formula & theory & shortest C-Si distance (adsorbate C, surface Si) [Å] & shortest N-Co distance (adsorbate N, surface Co) [Å] & d(C–H) in the adsorbate [Å] & adsorbate C–C bond length [Å] & d(C–N) in the adsorbate [Å] & maximum N-H bond length within the adsorbate [Å] \\
\hline
CH$_2$CH$_2$NH$_2$ adsorbed on the Co/Si termination of CoSi$_2$(110) & rev-vdW-DF2 & 1.95 & 2.07 & 1.10 & 1.52 & 1.49 & 1.03 \\